Simulation summary

## alpha-cristobalite SiO2 (101) surface carrying 4.9 × 10¹⁴ single silanols/cm², band of the symmetric N-C stretch of CH3 bonded to N (3 modes per cell) at the reacting site after the step La-O-H* + Hf(NMe2)4 → La-O-Hf(NMe2)3* + HNMe2 (earlier: LaCp3 binds at O-H and loses Cp as CpH, then H2O replaces the grafted group's Cp with OH, releasing CpH (twice)), simulation cell of 1.6 nm²
PBEsol results
remark: another conformer than in r2SCAN+rVV10; other bonds also changed, which the equation doesn't show; the product may have lower forms
mean bond distance of the stretching bonds: 1.450 Å